{"compound": "surface step Co(Me-amd)* → Co* + Me-amd* on the Co(0001) surface", "system": "Me-amd: N,N'-dimethylacetamidinate", "method": "rev-vdW-DF2", "remark": "the saddle has no imaginary mode on a rigid slab", "TS Co···N distance (bond cleavage) [Å]": 2.85, "Bader charge on the adsorbate in the transition state (net) [e]": -0.40, "ZPE correction to the forward barrier [eV]": -0.02}